Calculated properties

cesium hexachloroplatinate(IV) (Cs2PtCl6) [Fm-3m], selenium on the chlorine site (Se(Cl)), 1 in 24 by PBE -> lattice constant a 10.61 Å, mean distance from the doped site to its nearest neighbour 2.429 Å, change in volume per atom 0.432 %
Sr2AsH [P4/mmm] by PBEsol -> lattice constant a 5.026 Å, lattice constant c 4.044 Å, density 4.082 g/cm³, mean distance to the nearest neighbour 2.691 Å, mean distance from Sr to its 2 nearest neighbours 2.513 Å
ε-diindium trisulfide, germanium on the indium site (Ge(In)), 1 in 12 by LDA -> lattice constant a 6.505 Å, lattice constant c 17.46 Å, mean distance from the doped site to its 6 nearest neighbours 2.528 Å, change in volume per atom -0.640 %
CdZn5S3Se3 [P3m1], P substituting for S (site 2 of 3), 1 in 9 by r2SCAN -> lattice constant a 3.942 Å, lattice constant c 19.64 Å, mean distance from the doped site to its 4 nearest neighbours 2.312 Å, change in volume per atom -0.017 %
magnesium indium gallium oxide (Mg3InGaO6) [R3m], phosphorus on the oxygen site (P(O)) (site 3 of 6), 1 in 18 by PBEsol -> lattice constant a 3.363 Å, lattice constant c 41.56 Å, mean distance from the doped site to its 4 nearest neighbours 2.426 Å, change in volume per atom 4.483 %
hafnium tin selenide (HfSnSe4), isolated sheet by PBE -> lattice constant a 3.789 Å, lattice constant b 6.726 Å, mean distance to the nearest neighbour 2.705 Å, height between the outermost atoms 3.177 Å, mean distance from Se to its 3 nearest neighbours 2.725 Å
intermetallic NiCu5 [C2/m] by r2SCAN -> lattice constant a 4.355 Å, lattice constant b 7.554 Å, lattice constant c 4.350 Å, density 9.252 g/cm³, mean distance to the nearest neighbour 2.506 Å, β of the conventional cell 109.2 °
ordered SrS0.25Se0.75 [R-3m], phosphorus on the sulfur site (P(S)), 1 in 4 by PBEsol -> lattice constant a 4.369 Å, lattice constant c 42.35 Å, mean distance from the doped site to its 6 nearest neighbours 3.060 Å, change in volume per atom 0.595 %